First-principles data

We ran DFT-r2SCAN on orthorhombic BaSrPdPt in Amm2, #38 and found that its ΔHf is -0.73 eV atom⁻¹. We ran DFT-r2SCAN on monoclinic K5NbO5 in C2/c, #15 and found that its ΔHf is -2.08 eV atom⁻¹. We ran DFT-r2SCAN on NiPtSi in P4/nmm and found that its ΔHf is -0.66 eV atom⁻¹. When Hf4V2Al3C3 in C2/c is calculated with DFT-r2SCAN, the ΔHf is -0.68 eV atom⁻¹. When trigonal CsUTaS6 in P312, #149 is calculated with r2SCAN+rVV10, the ΔHf is -1.28 eV atom⁻¹. When hexagonal Rb2SnGe3O9 in P63/m, #176 is calculated with DFT-r2SCAN, the ΔHf is -1.93 eV atom⁻¹. We ran r2SCAN+U on orthorhombic CuZnIrO4 in Imma, #74 and found that its ΔHf is -1.09 eV atom⁻¹. We ran r2SCAN+rVV10 on orthorhombic TlHg3Sb2Br3 in Pbcm, #57 and found that its ΔHf is -0.46 eV atom⁻¹. We ran DFT-r2SCAN on tetragonal CaFe4Si6 in I-42m, #121 and found that its ΔHf is -0.17 eV atom⁻¹. When orthorhombic NaAuIn2 in Cmcm, #63 is calculated with DFT-r2SCAN, the ΔHf is -0.38 eV atom⁻¹. When Y3Rh2In4 in P-6 is calculated with DFT-r2SCAN, the ΔHf is -0.79 eV atom⁻¹. We ran DFT-r2SCAN on orthorhombic La2WC3 in Cmce, #64 and found that its ΔHf is -0.29 eV atom⁻¹. We ran DFT-r2SCAN on orthorhombic YRhGe3 in Pmn21, #31 and found that its ΔHf is -0.62 eV atom⁻¹. We ran DFT-r2SCAN on monoclinic CaBi2RuO6 in C2, #5 and found that its ΔHf is -1.61 eV atom⁻¹. We ran DFT-r2SCAN on Sr2Au3Zn4Al in P-4m2 and found that its ΔHf is -0.50 eV atom⁻¹. We ran r2SCAN+rVV10 on tetragonal SrSnGeBr6 in P42nm, #102 and found that its ΔHf is -1.21 eV atom⁻¹.